According to DD-r2SCAN, a Re-for-Sn substitution in rutile SnO2 (spin state with total moment 1 μB for defect charge +2 and 2 μB for defect charge +1) has a transition level above valence band (+2/+1) of 2.12 eV and a transition level below conduction band (+2/+1) of 1.87 eV.
At the DD-r2SCAN level, Zr on Si's site next to a vacancy of Si in alpha-quartz SiO2 (space group P3221) (net spin 0 μB at charge 0 and 1 μB at charge -1) shows a transition level above valence band (0/-1) of 3.88 eV and a transition level below conduction band (0/-1) of 6.70 eV.
According to r2SCAN+rVV10 with HSE06 band edges, a Ta interstitial defect (Ta_i) in magnesium zinc selenide MgZnSe2 (space group P-4m2) (alloy with ordered site occupancies) (remark: a lower state may be missing; spin-orbit coupling matters here, and is left out; less sure for a partly filled d or f shell; an unsure finite-size correction; the host's gap may be too narrow) has a transition level above valence band (+3/+2) of 0.59 eV and a transition level below conduction band (+3/+2) of 2.35 eV.
At the r2SCAN with HSE06 band edges level, a Ru interstitial defect (Ru_i) in indium aluminum phosphide InAlP2 (space group P-4m2) (remark: a lower state may be missing; less sure for a partly filled d or f shell) shows a transition level above valence band (+2/+1) of 0.62 eV, a transition level below conduction band (+2/+1) of 1.64 eV, a transition level above valence band (+1/0) of 1.10 eV and a transition level below conduction band (+1/0) of 1.16 eV.